{"formula": "Mn2Ni2SeSTe2", "sg": "P3m1", "case": "1/1 superlattice", "xc": "SevenNet-l3i5 (machine-learned potential)", "remark": "doubtful: it relaxed to a cell whose proportions differ from the given one's by over 8%", "energy of formation [eV per atom]": -0.17}
{"formula": "ZrTiNb2Si4", "sg": "Pmmm", "case": "1/1 superlattice", "xc": "DFT (PBE)", "density [g/cm³]": 5.620, "mean distance to the nearest neighbour [Å]": 2.613, "lattice constant a [Å]": 3.662, "lattice constant b [Å]": 4.660, "lattice constant c [Å]": 7.572, "mean distance from Ti to its 12 nearest neighbours [Å]": 2.840}
{"formula": "ZrS2", "case": "2D sheet", "xc": "HSEsol", "ionization potential [eV]": 6.99}
{"formula": "LaYRh2As2", "sg": "Imm2", "case": "1/1 superlattice", "xc": "PET-OMat-S (machine-learned potential)", "shear modulus (Hill average) [GPa]": 22.43, "Young's modulus (Hill average) [GPa]": 62.90, "highest zone-centre vibration of the computed cell [cm⁻¹]": 255.5, "Poisson's ratio (Hill average)": 0.402, "longitudinal speed of sound in a polycrystal [km/s]": 4.253, "transverse speed of sound in a polycrystal [km/s]": 1.720}
{"formula": "Ti2Mo2CN", "sg": "Imm2", "xc": "r2SCAN meta-GGA", "lattice constant a [Å]": 4.179, "lattice constant b [Å]": 4.272, "lattice constant c [Å]": 8.501, "density [g/cm³]": 6.864, "mean distance to the nearest neighbour [Å]": 2.035, "mean distance from Mo to its 3 nearest neighbours [Å]": 2.091}
{"formula": "C", "case": "sheet", "xc": "r2SCAN+rVV10", "remark": "doubtful", "work function [eV]": 4.28}
{"formula": "CoNi2Cu3", "sg": "P3m1", "xc": "r2SCAN meta-GGA", "remark": "doubtful: it includes the strain energy of another functional's geometry", "energy of formation [eV per atom]": 0.04}
{"formula": "InSe", "case": "2D sheet", "xc": "DFT-LDA", "ionization potential [eV]": 6.22}
{"formula": "HgZnSiSe2S2", "sg": "C2", "case": "1/1 superlattice", "xc": "r2SCAN+rVV10", "theoretical band gap [eV]": 1.44}
{"formula": "herzenbergite (SnS)", "xc": "rev-vdW-DF2", "mean electron mass [electron masses]": 0.19, "measured": "electron mass = 0.45 m_e (density-of-states, approximate)"}
{"formula": "CoNiAg2Cu4", "sg": "P4/mmm", "case": "1/1 superlattice", "xc": "DFT (PBEsol)", "remark": "not the ground state", "density of states within about 0.4 eV of the Fermi level [states/eV per atom]": 0.801, "spin polarisation near the Fermi level [%]": -52.55, "largest spin moment on one atom [μB]": 1.452}
{"formula": "PdBrCl", "sg": "Cc", "case": "1 + 1 superlattice", "xc": "PBE+rVV10L", "remark": "doubtful: it includes the strain energy of another functional's geometry", "energy of formation [eV per atom]": -0.49}